Crystal; Case; Method; Remark; Result
AsH₃ adsorbed on a clean amorphous InGaZnO₄ surface; non-dissociative adsorption, θ = 0.86 nm⁻²; r²SCAN+rVV10; one small patch, and a learned potential made the glass; "net Bader charge on the adsorbate 0.20 e; vacuum level shift on adsorption -0.85 eV"
amorphous SiO₂ surface with a Si-CH₃ density of 4.1 nm⁻²; reaction MoCl5 → MoCl4* + Cl* (opening one of the surface's Si-O bonds), slab cell with a surface area of 1.45 nm²; HSE06-D3(BJ)//r²SCAN+rVV10; "not checked against measurements; may include the release of crowding strain; one patch of a glass that a learned potential made; the slab may have a lower form"; reaction energy (from the separated reactants to the adsorbed products) 0.99 eV